Computed values

According to PBEsol, a film, in (10-10) orientation, of ScZr8 (about 7 Å thick ({11-20} on the underlying hexagonal axes)) has a calculated bandgap energy of 0.00 eV.
At the HSE06 level, AgPt3AlGa (#26) shows a calculated bandgap energy of 0.00 eV.
According to r2SCAN, a film, in (001) orientation, of ZrWSi (about 8 Å thick (on the ordered crystal's own axes), with Ti for the outermost Zr) has a calculated bandgap energy of 0.00 eV.
At the HSE06 level, the (110) surface of InGa2Sb3 (Cmc21) (13.0 Å film) shows a calculated bandgap energy of 1.26 eV.